Calculated properties

Crystal; Case; Theory; Remark; Result
model 2 of the a-SiO2/a-InGaZnO4 interface with a nearby oxygen vacancy; at a depth of 2.1 Å in amorphous InGaZnO4 from interface 2, with 1 Ga, 2 In and 1 Zn nearest neighbors; DFT-r2SCAN; "one site in one model; one charge is only metastable; the glass itself may hold the carrier; not converged with the cell's size; a lower structure may be missing; the same calculation in HSE06 missed its lab check"; (+2/0) charge transition level above the a-InGaZnO4 VBM 2.45 eV
an O vacancy near the interface of amorphous Al2O3 on amorphous InGaZnO4; 2.0 Å into the amorphous Al2O3 from interface 2, at a site bonded to 2 Al; TASK; "one site in one model; a metastable level in HSE06; the same calculation in HSE06 missed its lab check"; (+1/0) charge transition level above the a-InGaZnO4 VBM 2.27 eV